Computed values

| Compound | System | Method | Remark | Initial-state O 1s binding-energy shift (relative to its element's mean in the defect-free film) [eV] | Initial-state O 1s binding-energy shift (relative to the same atom without the defect) [eV] |
|---|---|---|---|---|---|
| non-crystalline In–Ga–Zn oxide with [In]:[Ga]:[Zn] = 1:4:1 | O atom (bonded to 2 In and 1 Ga; 3.60 Å from the defect) at interstitial H (charge -1; as a hydroxyl; nearest metals Ga at 2.4 Å, Ga at 2.5 Å, In at 2.5 Å, Ga at 3.3 Å and Ga at 3.5 Å) | r2SCAN | not checked against measurements; a learned potential made the glass; the structure isn't a minimum in HSE06; metals trap two of the electrons, and in HSE06 such forms are almost never as stable as charge +1; includes a lasting rearrangement of the glass; without the cell's charged background, about 0.2 eV higher per unit of positive charge; with the core hole its sign may differ | 0.01 | -0.12 |
| non-crystalline In–Ga–Zn oxide with [In]:[Ga]:[Zn] = 2:1:2 | O atom (bonded to 2 Ga and 2 Zn; 2.37 Å from the defect) at interstitial H (charge -1; as H on metal; nearest metals Zn at 1.6 Å, Ga at 1.8 Å, In at 2.8 Å, In at 3.1 Å and In at 3.3 Å) | r2SCAN | not checked against measurements; a learned potential made the glass; usually not the lowest form at this charge; without the cell's charged background, about 0.2 eV higher per unit of positive charge; with the core hole its sign may differ | -0.17 | -0.33 |
| non-crystalline In–Ga–Zn oxide with [In]:[Ga]:[Zn] = 1:3:6 | O atom (bonded to 1 Ga and 3 Zn; 3.60 Å from the defect) at interstitial H (charge +1; as a hydroxyl; nearest metals Zn at 2.3 Å, Ga at 2.5 Å, Ga at 2.6 Å, Zn at 2.7 Å and Ga at 3.1 Å) | r2SCAN | not checked against measurements; a learned potential made the glass; without the cell's charged background, about 0.2 eV higher per unit of positive charge; with the core hole its sign may differ | 0.01 | 0.06 |
| amorphous oxide of In and Ga in the atomic ratio 3:1 | O atom (bonded to 2 In and 2 Ga; 3.42 Å from the defect) at an O vacancy (charge +2; the missing O was bonded to 3 In and 1 Ga; nearest metals In at 2.2 Å, Ga at 2.2 Å, In at 2.3 Å, In at 2.5 Å and In at 3.3 Å) | r2SCAN | not checked against measurements; a learned potential made the glass; the structure isn't a minimum in HSE06; without the cell's charged background, about 0.2 eV higher per unit of positive charge; with the core hole its sign may differ | -0.09 | 0.30 |